[r2SCAN] SrAu4As2 (P4_2/mnm): reflectivity at 450 nm = 48 %, reflectivity at 550 nm = 48 %, reflectivity at 633 nm = 50 %, reflectivity at 650 nm = 51 %
[r2SCAN] HoAuPb (F-43m): reflectivity at 450 nm = 53 %, reflectivity at 550 nm = 57 %, reflectivity at 633 nm = 57 %, reflectivity at 650 nm = 57 %
[r2SCAN] Y5Pd4Ga (P4/mmm): mean Bader charge on yttrium atoms = 1.62 e, mean Bader charge on palladium atoms = -1.66 e, mean Bader charge on gallium atoms = -1.48 e
[r²SCAN shifted to the HSE06 gap] RbCdRhF6 (Imma): static index of refraction (electronic only) = 1.57, high-frequency dielectric constant = 2.45, RI at 589 nm = 1.59, Δn (long-wavelength limit) = 0.063, birefringence (λ = 589 nm) = 0.093, Abbe coefficient = 27
[r2SCAN] Ag6ZnAl5 (C2/m): average QTAIM atomic volume of Ag = 19.7 Å^3, average QTAIM atomic volume of Zn = 14.3 Å^3, average QTAIM atomic volume of Al = 12.2 Å^3
[r²SCAN+rVV10] KMnNpSe3 (P2_1/m): K-site V_zz = 0.69 ×10²¹ V/m², EFG asymmetry parameter η at the K site = 0.85, absolute value of the nuclear quadrupole coupling constant of potassium = 1.00 MHz, highest K NQR frequency = 0.559 MHz, Mn-site V_zz = -2.37 ×10²¹ V/m², EFG asymmetry parameter η at the Mn site = 0.68
[r²SCAN+rVV10] NaAgPbBr4 (Imma): formation energy relative to the convex hull = 42 meV atom⁻¹, energy of cohesion = 2.95 eV atom⁻¹, ρ = 4.99 g cm⁻³, ΔH_f (incl. SOC) = -1.006 eV atom⁻¹
[r²SCAN+rVV10] RbNaPuBr6 (P-31c): effective mass of holes in the a–b plane = 4.6 m_e, hole effective mass along the c axis = 14 m_e
[r²SCAN+rVV10] TlCeS2 (R-3m): Tl-site V_zz = -5.71 ×10²¹ V/m², EFG asymmetry parameter η at the Tl site = 0.00, S-site V_zz = 1.25 ×10²¹ V/m², EFG asymmetry parameter η at the S site = 0.00, absolute value of the nuclear quadrupole coupling constant of sulfur = 2.09 MHz, highest S NQR frequency = 1.05 MHz
[r2SCAN] BaRh2Sn2 (P4/nmm): ω_p = 3.37 eV, Fermi velocity v_F (rms) = 3.96 ×10⁵ m/s, ρ_0 × λ = 18.7 ×10⁻¹⁶ Ω m², smallest intraband plasma frequency = 1.75 eV, highest plasma frequency ω_p in any direction = 3.94 eV, figure of merit ρλ along the optimal transport axis = 13.5 ×10⁻¹⁶ Ω m²
[r2SCAN] Tl8HfMo6O24 (C2/m): Tl 6s orbital occupancy per atom = 1.8, Tl 6s-band center vs. VBM (occupied states) = -2.44 eV, Tl 6p orbital occupancy per atom = 0.5, Tl 6p-band center vs. VBM (occupied states) = -3.10 eV, Hf 5d orbital occupancy per atom = 1.6, Hf 5d-band center vs. VBM (occupied states) = -3.84 eV
[r2SCAN] Ca3Au4Sn2 (C2/m): Sn-site V_zz = 19.8 ×10²¹ V/m², EFG asymmetry parameter η at the Sn site = 0.24
[r2SCAN] MgRhAs (P-62m): average QTAIM atomic volume of Mg = 5.7 Å^3, average QTAIM atomic volume of Rh = 19.7 Å^3, average QTAIM atomic volume of As = 22.5 Å^3
[r²SCAN shifted to the HSE06 gap] GeRuS (Pmn21): a-axis refractive index at 589 nm = 4.72, n_b(589 nm) = 5.70, n (E ∥ c, λ = 589 nm) = 5.27
[r2SCAN] Ni6Cu2Ga (P42/mnm): Cu-site V_zz = -1.57 ×10²¹ V/m², EFG asymmetry parameter η at the Cu site = 0.22, absolute value of the nuclear quadrupole coupling constant of copper = 8.33 MHz, highest Cu NQR frequency = 4.20 MHz, Ga-site V_zz = -1.86 ×10²¹ V/m², EFG asymmetry parameter η at the Ga site = 0.44
[r2SCAN] NbV2Al4 (I4/mmm): Nb 4d orbital occupancy per atom = 4.5, centroid of the occupied Nb 4d PDOS (E_F = 0) = -1.74 eV, V 3d orbital occupancy per atom = 4.0, centroid of the occupied V 3d PDOS (E_F = 0) = -1.73 eV, Al 3p orbital occupancy per atom = 2.3, centroid of the occupied Al 3p PDOS (E_F = 0) = -3.30 eV
[r2SCAN] ScCoIn5 (P4/mmm): imaginary part of the interband dielectric function at 3 eV = 18, imaginary part of the interband dielectric function at 5 eV = 9.0
[HSE06] La5Cu5O13 (P4/m): CBM effective mass = 1.10 m_e
[r2SCAN] Ca3Pd2Zn2P4 (P-3m1): N(E_F) = 0.27 per eV per atom
[r²SCAN+rVV10] LiScUSe4 (Imma): formation energy relative to the convex hull = 34 meV atom⁻¹, energy of cohesion = 4.90 eV atom⁻¹, ρ = 5.46 g cm⁻³, ΔH_f (incl. SOC) = -1.666 eV atom⁻¹
[r²SCAN+U] NaCa2PuF8 (I4/mmm): VBM offset between the two spin channels = 4.23 eV, width of the fully spin-polarized energy window above the CBM = 1.50 eV
[r2SCAN] HfFe2P2 (P-3m1) (remark: metallic, and in good metals electrons carry most of the heat): Pugh's ratio B/G = 1.69, speed of longitudinal sound waves = 5.34 km s⁻¹, S-wave velocity V_S = 3.07 km s⁻¹, mean sound speed = 3.41 km s⁻¹, characteristic Debye temperature Θ = 416 K, minimum lattice thermal conductivity κ_min = 1.1 W/(m K)
[r²SCAN+U] Mg4Co5Te3O18 (C2/c): magnitude of the Co spin magnetic moment with spin-orbit coupling = 2.55 μ_B
[r2SCAN] LaNiGa (C2/m): average QTAIM atomic volume of La = 23.1 Å^3, average QTAIM atomic volume of Ni = 16.8 Å^3, average QTAIM atomic volume of Ga = 21.8 Å^3